First-principles data

rev-vdW-DF2 run on W(110) surface reaction step CH₃CH₂OH(s) + N(CH₃)₂(s) → HN(CH₃)₂(s) + CH₃CH₂O(s), with (s) denoting an adsorbed surface species finished: O-H distance in the transition state (breaking bond) = 0.98 Å, H-N distance in the transition state (forming bond) = 2.44 Å, magnitude of the transition state's imaginary frequency (rigid slab) = 115 cm-1, net Bader charge on the adsorbate in the transition state = -0.52 e, zero-point correction to the forward barrier = -0.01 eV
rev-vdW-DF2 run on CH₃OH(ad) → CH₃O(ad) + H(ad) on EtCp/Ru(0001) (EtCp precoverage 1.9 × 10¹⁴ cm⁻²), slab cell with a surface area of 1.59 nm² finished: O-H distance in the transition state (breaking bond) = 1.40 Å, magnitude of the transition state's imaginary frequency (rigid slab) = 1127 cm-1, net Bader charge on the adsorbate in the transition state = -0.40 e, zero-point correction to the forward barrier = -0.21 eV
rev-vdW-DF2 run on dissociation of adsorbed CH₃C(CH)OH into adsorbed CH₃C(CH)O and H on the Al/Co-terminated CoAl(110) surface finished: O-H distance in the transition state (breaking bond) = 1.28 Å, magnitude of the transition state's imaginary frequency (rigid slab) = 1334 cm-1, net Bader charge on the adsorbate in the transition state = -1.20 e, zero-point correction to the forward barrier = -0.18 eV
rev-vdW-DF2 run on the reaction CHOH* → HCO* + H* on Si-terminated MnP-type RhSi(011) (axes b < a < c) finished: O-H distance in the transition state (breaking bond) = 1.33 Å, magnitude of the transition state's imaginary frequency (rigid slab) = 1053 cm-1, net Bader charge on the adsorbate in the transition state = -0.47 e, zero-point correction to the forward barrier = -0.18 eV
rev-vdW-DF2 run on *CH₃OH + *F → *CH₃O + *HF on Mo(321) finished: O-H distance in the transition state (breaking bond) = 1.23 Å, H-F distance in the transition state (forming bond) = 1.14 Å, magnitude of the transition state's imaginary frequency (rigid slab) = 290 cm-1, net Bader charge on the adsorbate in the transition state = -0.72 e, zero-point correction to the forward barrier = -0.10 eV
rev-vdW-DF2 run on *CH₃CH₂OH + *F → *CH₃CH₂O + *HF on Ir(111) finished: O-H distance in the transition state (breaking bond) = 2.37 Å, H-F distance in the transition state (forming bond) = 0.94 Å, magnitude of the transition state's imaginary frequency (rigid slab) = 180 cm-1, net Bader charge on the adsorbate in the transition state = -0.39 e, zero-point correction to the forward barrier = -0.09 eV
rev-vdW-DF2 run on dissociation of adsorbed H₂O into adsorbed OH and H on the Co/Si-terminated CoSi(100) surface finished: O-H distance in the transition state (breaking bond) = 1.27 Å, magnitude of the transition state's imaginary frequency (rigid slab) = 1201 cm-1, net Bader charge on the adsorbate in the transition state = -0.40 e, zero-point correction to the forward barrier = -0.18 eV
rev-vdW-DF2 run on H₂O(a) + O(a) → 2 OH(a) step at the NbSi₂(101̄2) surface terminated by Si atoms finished: O-H distance in the transition state (breaking bond) = 1.14 Å, H-O distance in the transition state (forming bond) = 1.32 Å, magnitude of the transition state's imaginary frequency (rigid slab) = 347 cm-1, net Bader charge on the adsorbate in the transition state = -1.46 e, zero-point correction to the forward barrier = -0.07 eV
rev-vdW-DF2 run on Mo(OH)* → MoO* + H* on the Si-terminated Mo₅Si₃(110) surface (remark: the barrier may be too low, as DFT didn't follow the whole path) finished: O-H distance in the transition state (breaking bond) = 1.36 Å, magnitude of the transition state's imaginary frequency (rigid slab) = 1445 cm-1, net Bader charge on the adsorbate in the transition state = 0.06 e, zero-point correction to the forward barrier = -0.13 eV
rev-vdW-DF2 run on the reaction WO(OH)* → WO2* + H* on Si-terminated tetragonal WSi2(112) finished: O-H distance in the transition state (breaking bond) = 1.33 Å, magnitude of the transition state's imaginary frequency (rigid slab) = 1492 cm-1, net Bader charge on the adsorbate in the transition state = -0.83 e, zero-point correction to the forward barrier = -0.14 eV
rev-vdW-DF2 run on COH* → CO* + H* on the Sc/Si-terminated ScSi(010) surface (lattice constants c < a < b) (remark: the program warned about an electronic state) finished: O-H distance in the transition state (breaking bond) = 1.21 Å, magnitude of the transition state's imaginary frequency (rigid slab) = 1327 cm-1, net Bader charge on the adsorbate in the transition state = -1.39 e, zero-point correction to the forward barrier = -0.15 eV
rev-vdW-DF2 run on dissociation of adsorbed COH into adsorbed CO and H on the Ni/Si-terminated NiSi(111) surface finished: O-H distance in the transition state (breaking bond) = 1.33 Å, magnitude of the transition state's imaginary frequency (rigid slab) = 1320 cm-1, net Bader charge on the adsorbate in the transition state = -2.03 e, zero-point correction to the forward barrier = -0.15 eV
rev-vdW-DF2 run on CH₃C(CH₃)OH* → CH₃C(CH₃)O* + H* on Rh(111) finished: O-H distance in the transition state (breaking bond) = 1.50 Å, magnitude of the transition state's imaginary frequency (rigid slab) = 851 cm-1, net Bader charge on the adsorbate in the transition state = -0.21 e, zero-point correction to the forward barrier = -0.21 eV
rev-vdW-DF2 run on H₂O* + I* -> HI* + OH* step on the Si-terminated tetragonal MoSi₂(112) slab finished: O-H distance in the transition state (breaking bond) = 1.35 Å, H-I distance in the transition state (forming bond) = 1.82 Å, magnitude of the transition state's imaginary frequency (rigid slab) = 406 cm-1, net Bader charge on the adsorbate in the transition state = -0.76 e, zero-point correction to the forward barrier = -0.16 eV
rev-vdW-DF2 run on protonation of adsorbed acac by CH₃OH* to form Hacac* and CH₃O* on Ni(111), Hacac: acetylacetone (enol), acac: acetylacetonate finished: O-H distance in the transition state (breaking bond) = 1.21 Å, O-H distance in the transition state (forming bond) = 1.20 Å, magnitude of the transition state's imaginary frequency (rigid slab) = 452 cm-1, net Bader charge on the adsorbate in the transition state = -1.02 e, zero-point correction to the forward barrier = -0.13 eV
rev-vdW-DF2 run on MoO(OH)Br₂* → MoO₂Br₂* + H* on the Mo/N-terminated β-Mo₂N(001) surface finished: O-H distance in the transition state (breaking bond) = 1.31 Å, magnitude of the transition state's imaginary frequency (rigid slab) = 1422 cm-1, net Bader charge on the adsorbate in the transition state = -1.14 e, zero-point correction to the forward barrier = -0.14 eV
rev-vdW-DF2 run on H₂O(a) + O(a) → 2 OH(a) step at the NiSi₂(111) surface terminated by Si atoms finished: O-H distance in the transition state (breaking bond) = 0.98 Å, H-O distance in the transition state (forming bond) = 3.61 Å, magnitude of the transition state's imaginary frequency (rigid slab) = 68 cm-1, net Bader charge on the adsorbate in the transition state = -1.37 e, zero-point correction to the forward barrier = -0.01 eV